Calculated properties

compound & symmetry & system & theory & remark & electron work function [eV] & observed \\
\hline
ZrPt₅Zn₄ (110) & P4/mmm & 8.2-Å-thick slab & DFT-LDA & - & 4.49 & - \\
SrPt₂ZnGe & - & slab model of the (100) surface, thickness ≈ 9 Å, indices referred to the ordered cell, Pd substituted for the outermost Pt & BEEF-vdW & - & 3.88 & - \\
Sr₆PtBi₂ (10-10) & P-62m & 22.9-Å-thick slab & r²SCAN+SOC & - & 2.41 & - \\
Sr₂PdAg (110) & P4/mmm & 10.6-Å-thick slab & MVS & - & 2.49 & - \\
ErTiGe & - & (001) film, about 8 Å thick, with Gd for the outermost Er & LDA+U & - & 2.95 & - \\
ScMnPt₂ (100) & I4/mmm & 6.1-Å-thick slab & r²SCAN+rVV10 & - & 4.13 & - \\
Hf₂PbC MAX phase (11-20) & - & 5.0-Å-thick slab & GGA-PBEsol & - & 3.52 & - \\
Ag₈Zn₂Ga & - & slab model of the (001) surface, thickness ≈ 12 Å, indices referred to the ordered cell, Au substituted for the outermost Ag & OFR2 & - & 4.43 & - \\
ScRhAs (10-10) & P-62m & 11.4-Å-thick slab & GGA-PBEsol & - & 3.57 & - \\
rocksalt ScSe (110) & Fm-3m & 9.5-Å-thick slab & HISS & - & 3.02 & - \\
Te & Pm-3m & (311) surface, 10.5 Å film & GGA-PBEsol & - & 4.79 & Te (P3121): work function = 4.73 eV (approximate, photoelectric threshold) \\
PdNiSn₄ (101) & P4/mmm & 3.7-Å-thick slab & GGA-PBEsol & - & 4.25 & - \\
YNiAu (001) & P2₁/c & 6.8-Å-thick slab & GGA-PBEsol & - & 3.91 & - \\
TiTa₆Nb₂ (10-10) & P-3m1 & 8.0-Å-thick slab & r2SCAN meta-GGA & - & 3.88 & - \\
HfNbPd (100) & P4/nmm & 8.5-Å-thick slab & GGA-PBEsol & - & 3.76 & - \\
Mg₂Pd₃Sb (10-10) & P-3m1 & 3.9-Å-thick slab & r2SCAN meta-GGA & - & 3.95 & - \\
CaSc₂Pt₃ (101) & P4/mmm & 12.4-Å-thick slab & r²SCAN+SOC & - & 3.45 & - \\
TiHg (101) & P4/mmm & 14.4-Å-thick slab & HSE06 hybrid DFT & - & 4.45 & - \\
face-centered cubic Ni (111) & - & 8.0-Å-thick slab & r2SCAN meta-GGA & - & 4.91 & work function = 5.22 eV (fcc, single crystal, (111) face, thermionic emission) \\
RhNi₄Cu₄ (001) & I4/mmm & 7.0-Å-thick slab & r2SCAN meta-GGA & doubtful & 4.74 & - \\
AlAsO₄ (100) & Cmmm & 12.0-Å-thick slab & DFT-LDA & - & 8.10 & - \\
IrCoGe4 & P4/mmm & (101) surface, 13.3 Å film & BLYP & - & 4.21 & - \\
In6GaSn2 & C2/m & (100) surface, 6.2 Å film & BEEF-vdW & - & 4.28 & - \\
Y₄PtZn₂Al (11-20) & R-3m & 7.5-Å-thick slab & HSE06 hybrid DFT & - & 3.62 & - \\
MoReS₄ & - & neutral Mo vacancy (site 1 of 2) in a sheet, periodic cell with 36 atoms & TASK & doubtful: a missing or small moment may come from starting with too little spin, or none & 4.95 & - \\
V₂Ni₃ (001) & Cmcm & 4.1-Å-thick slab & GGA-PBEsol & - & 4.80 & - \\
CaYAuSn (110) & F-43m & 7.8-Å-thick slab & optB88-vdW & - & 3.68 & - \\
Hf₂Zr₂TiN₅ (110) & I4mm & 6.7-Å-thick slab & vdW-DF-cx & - & 2.30 & - \\
MnAl2Ge & Cmcm & (001) surface, 3.9 Å film & HSE12 & doubtful & 4.42 & - \\
Ta₂AlC (11-20) & R3m & 7.7-Å-thick slab & r2SCAN meta-GGA & - & 3.69 & - \\
Cr₂Co (110) & I4/mmm & 8.5-Å-thick slab & optB88-vdW & - & 4.42 & - \\
AuSn₂Sb (11-20) & R-3m & 4.2-Å-thick slab & TM & - & 4.53 & - \\